{"compound": "Tl2U2HfSe6", "space_group": "C2/m", "method": "r2SCAN+rVV10", "site moments (U) [μB]": 2.56, "site moments (Hf) [μB]": 0.12}
{"compound": "rhombohedral Ce3HfK4Se8", "space_group": "R-3m", "method": "r2SCAN+rVV10", "site moments (Ce) [μB]": 1.07, "site moments (Hf) [μB]": 0.20}
{"compound": "La6PdZn2", "space_group": "P-62m", "method": "r2SCAN meta-GGA", "site moments (Zn) [μB]": -0.07}
{"compound": "rhombohedral MgMn2Na2O6", "space_group": "R-3", "method": "r2SCAN+U", "site moments (Mn) [μB]": 2.67}
{"compound": "PuSn2F8", "space_group": "C2/m", "method": "r2SCAN+rVV10", "site moments (Pu) [μB]": 3.58}
{"compound": "monoclinic CuO6PdY2", "space_group": "P21/c", "method": "r2SCAN meta-GGA", "site moments (Cu) [μB]": 0.63}
{"compound": "KSrPuBr6", "space_group": "P-31c", "method": "r2SCAN+rVV10", "site moments (Pu) [μB]": 4.80}
{"compound": "trigonal CrO6PbPu", "space_group": "P-31c", "method": "r2SCAN+U", "site moments (Cr) [μB]": 2.29, "site moments (Pu) [μB]": 1.64, "site moments (O) [μB]": -0.12}
{"compound": "monoclinic Ag3Cl2F6Si", "space_group": "C2/m", "method": "r2SCAN meta-GGA", "site moments (Cl) [μB]": 0.12}
{"compound": "tetragonal Ba2In4Pt3Rh", "space_group": "P-4m2", "method": "r2SCAN meta-GGA", "site moments (Rh) [μB]": 0.21}
{"compound": "monoclinic I5PPu4", "space_group": "C2/m", "method": "r2SCAN+rVV10", "site moments (P) [μB]": -0.14}
{"compound": "monoclinic CaLaMnO6Ru", "space_group": "Pc", "method": "r2SCAN+U", "site moments (Mn) [μB]": 3.99, "site moments (Ru) [μB]": -1.40}
{"compound": "orthorhombic LiNiO4Sn", "space_group": "Imma", "method": "r2SCAN+U", "site moments (Ni) [μB]": 1.02}
{"compound": "rutile VO2", "space_group": "P42/mnm", "method": "r2SCAN+U", "site moments (V) [μB]": 0.82, "site moments (O) [μB]": -0.05}
{"compound": "tetragonal Ba2N2Rh", "space_group": "I4/mmm", "method": "r2SCAN meta-GGA", "site moments (Rh) [μB]": 0.39, "site moments (N) [μB]": 0.11}
{"compound": "rhombohedral AmCe3O8", "space_group": "R-3m", "method": "r2SCAN meta-GGA", "site moments (Am) [μB]": 4.82}
{"compound": "La5FeRe3O16", "space_group": "P-1", "method": "r2SCAN+U", "site moments (Fe) [μB]": 3.43}
{"compound": "monoclinic InNp2S6Tl3", "space_group": "C2/m", "method": "r2SCAN+rVV10", "site moments (In) [μB]": 0.03, "site moments (Np) [μB]": 3.61}
{"compound": "CeZr2F11", "space_group": "Ibam", "method": "r2SCAN+U", "site moments (Ce) [μB]": 0.95}
{"compound": "rhombohedral CrMn2Se6V", "space_group": "R3", "method": "r2SCAN meta-GGA", "site moments (Cr) [μB]": 3.04, "site moments (V) [μB]": 2.00}
{"compound": "rhombohedral NaS6Sn2U", "space_group": "R3", "method": "r2SCAN+rVV10", "site moments (U) [μB]": 1.24}
{"compound": "KPbPu2Cl8", "space_group": "P2/m", "method": "r2SCAN+U", "site moments (Pu) [μB]": 5.12}
{"compound": "Ca8Zn2Ga", "space_group": "Cm", "method": "r2SCAN meta-GGA", "site moments (Zn) [μB]": 0.13, "site moments (Ga) [μB]": 0.12}
{"compound": "ZrTiMn4", "space_group": "R3m", "method": "r2SCAN meta-GGA", "site moments (Zr) [μB]": -0.50, "site moments (Ti) [μB]": -1.16}